DFT results

Na2TiTeO6 (space group #148), (11-20) facet, 5.4 Å film / PBEsol / E_surf: 0.8 J m-2
Co3PdNi2 (space group #187), (11-20) facet, 3.8 Å film / r2SCAN / E_vac − E_F: 4.4 eV
Mo8P5 (space group #6), C-for-P substitution (site 3 of 5), 1 in 10 / PET-MAD-S 1.6 (machine-learned potential) (remark: doubtful) / substitutional energy: 1.8 eV
HfNbInC (space group #164), (11-20) facet, 8.1 Å film / r2SCAN / E_vac − E_F: 3.5 eV
Ta3W5 (space group #123) / EAM (force field) / volume: 17 Å³/atom
Sr2AlBiO6 (space group #87) / MACE-MPA-0 (machine-learned potential) / volume: 13 Å³/atom
RuCo2Al (space group Fm-3m), (110) surface, 4.1 Å film / HSE06 / calculated bandgap: 0.0 eV
K2HfH6 (space group #189) / r2SCAN / reciprocal of the direction-averaged inverse hole effective mass: 2.461 m_0 / Voigt–Reuss–Hill shear modulus: 26.63 GPa / E_VRH: 65.67 GPa / C11: 73.59 GPa / C12: 24.78 GPa / C13: 12.48 GPa
InGeBr3 (space group #148) / PBEsol / C44: 5.67 GPa
ordered Mg1.5Zn1.5La (space group #160), (11-20) facet, 5.0 Å film / HSE06 (remark: doubtful: it includes the strain energy of another functional's geometry) / E_surf: 0.9 J m-2
CaPd4Ge2 (space group #136), (001) facet, 3.9 Å film / HSE06 (remark: doubtful: it includes the strain energy of another functional's geometry) / E_surf: 1.3 J m-2
ordered AlAs0.6Sb0.4 (space group #44), (010) facet, 10.4 Å film / optPBE-vdW (remark: doubtful: it includes the strain energy of another functional's geometry) / E_surf: 0.7 J m-2
Ca3Zn2Si4 (space group #12), (110) facet, 7.7 Å film / HSE06 / density of states N(E) averaged over approximately E_F ± 0.2 eV: 0.221 states/eV per atom
TiAgIn (space group #12), (100) facet, 14.3 Å film / r2SCAN / density of states N(E) averaged over approximately E_F ± 0.2 eV: 0.589 states/eV per atom / spin polarisation of the electronic states near the Fermi level: 10.82 % / largest atomic spin magnetic moment: 1.256 μ_B
W4Mo3 (space group C2/m) / EAM (force field) / bulk modulus B: 292 GPa
La2CoIr3 (space group #166) / HSE06 / volume: 18 Å³/atom
In5AlN3As3 (space group #8), Se-for-As substitution (site 2 of 3), 1 in 9 / r²SCAN+SOC (remark: doubtful: it includes the strain energy of another functional's geometry) / substitutional energy: -0.6 eV
BaSr3Sb2O (space group #107), F-for-O substitution, 1 in 5 / PBEsol / calculated max. energy gap near E_F: 0.716 eV / calculated highest occupied to lowest unoccupied eigenvalue gap: 0.000 eV
RbO2F2 (space group #12), (100) facet, 10.0 Å film / PBEsol / density of states N(E) averaged over approximately E_F ± 0.2 eV: 0.561 states/eV per atom
Sc3Hf2NbN6 (space group #12) / BEEF-vdW / density of states N(E) averaged over approximately E_F ± 0.4 eV: 0.304 states/eV per atom
4H-zinc sulphide (space group #186) / PBEsol / calculated max. energy gap near E_F: 2.121 eV / calculated highest occupied to lowest unoccupied eigenvalue gap: 2.121 eV; vs measured: band gap = 3.85 eV (4H)
TaWMo2C4 (space group #156), (11-20) facet, 4.4 Å film / HSE06 / E_vac − E_F: 4.3 eV
FrAuSe (space group Cmcm) / TM (remark: doubtful: it includes the strain energy of another functional's geometry) / formation energy from the elements: -0.6 eV per atom
lithium niobate-type magnesium titanate / optPBE-vdW / energy at which optical absorption first reaches 10 per micrometre: 3.541 eV / reflectance at 589 nm: 18.06 % / refractive index at a wavelength of 589 nm: 2.478 / optical constant k at λ = 589 nm: 0.000 / refractive index at a wavelength of 193 nm: 2.288 / optical constant k at λ = 193 nm: 1.308; vs measured: MgTiO3 (geikielite (hexagonal), R-3): refractive index = 2.19 (mean index)
SrRhZnIn (space group #160) / optPBE-vdW (remark: doubtful: it includes the strain energy of another functional's geometry) / formation energy from the elements: -0.4 eV per atom
HgSnS (space group P3m1), (11-20) surface, 9.9 Å film / HSE06 / VBM depth below vacuum: 5.0 eV
ilmenite-type LiNbO3 (space group R-3) / DD-RSH-CAM / calculated max. energy gap near E_F: 6.718 eV / calculated highest occupied to lowest unoccupied eigenvalue gap: 6.718 eV; vs measured: LiNbO3 (R3c): band gap = 4.0 eV (approximate)
CdHgOSe (space group #29), (100) facet, 6.7 Å film / HSE12s+SOC (remark: doubtful: this k-mesh is coarse for a metal) / VBM depth below vacuum: 6.0 eV
AgGaSTe (space group #24), Se-for-Te substitution, 1 in 8 / HSE06 (remark: doubtful: it includes the strain energy of another functional's geometry) / substitutional energy: -0.4 eV
MnFeNi2 (space group R3m), (11-20) surface, 6.1 Å film / SevenNet-l3i5 (machine-learned potential) / E_surf: 2.3 J m-2
SrBi2HfO6 (space group #146), As-for-Bi substitution (site 2 of 2), 1 in 6 / RS-DDH / calculated max. energy gap near E_F: 4.003 eV / calculated highest occupied to lowest unoccupied eigenvalue gap: 4.003 eV
CaMg2Cu2 (space group #36) / PBEsol / volume: 20 Å³/atom